Crystal  Space group  System  Functional  Volume [Å³/atom]
rhombohedral Bi3S4  No. 166  -0.8% equibiaxial strain in (0001)  rVV10  27.0